Simulation summary

SnSi3O8 (space group C2); HSE06@PBE; computed widest gap near the Fermi level: 5.479 eV; computed gap between filled and empty levels: 5.479 eV
orthorhombic Sc2Pt5Zn (space group Pbam, No. 55); MACE-MPA-0 (machine-learned potential); bulk modulus: 189 GPa
Rb4Hg2O (space group C2/m), (110) surface, 12.3 Å film; PBEsol; density of states within about 0.2 eV of the Fermi level: 0.441 states/eV per atom
Pt2S3Se, Te substitutional on S (Te_S) (site 1 of 3) in a sheet, 16.7% Te; HSEsol (remark: doubtful); ionization energy: 6.0 eV
CdSbO3 (space group R3); GW (G0W0@PBEsol); computed band gap: 2.1 eV
orthorhombic strontium trisulfide (SrS3) (space group Aea2, No. 41), (010) surface, 4.0 Å film; HSE06; electron affinity: 2.7 eV
Li4CaSb2 (space group R-3m), (11-20) surface, 9.3 Å film; PBEsol+D3(BJ) (remark: doubtful: it includes the strain energy of another functional's geometry); surface energy: 0.9 J/m2
rhombohedral Ge2HfTiO6 (11-20) (space group R3m, No. 160), 8.4 Å film; HSE06; computed band gap: 2.3 eV
TiMn2Al (space group Fm-3m); PBEsol; net moment: 0.7 μB/atom
trigonal LaRuSbO6 (space group P312, No. 149); HSE06; largest spin moment on one atom: 1.353 μB; hole mass (harmonic mean over directions): 2.745 m_e
monoclinic WGeAs (010) (space group C2/m, No. 12), 4.9 Å film; r²SCAN+SOC; computed band gap: 0.0 eV
Sn2TeSe6, neutral Te on the Sn site (Te_Sn) in a sheet, 27-atom cell, from the pure elements; PBEsol; defect formation energy: 1.1 eV
rhombohedral Cd3Hg2STe4 (space group R3m, No. 160); r2SCAN; volume: 33 Å³/atom
hexagonal UPt3; PBEsol+SOC (remark: doubtful); net moment: 0.2 μB/atom
tetragonal Sc3In2Al (space group P4/mmm, No. 123), neutral Al vacancy (V_Al), 24-atom cell; r2SCAN; mean outward shift of the defect site's first shell of neighbours: -0.031 Å; largest shift of a host atom: 0.101 Å
CsCdBiBr6 (space group P312); LDA; computed widest gap near the Fermi level: 3.332 eV; computed gap between filled and empty levels: 3.332 eV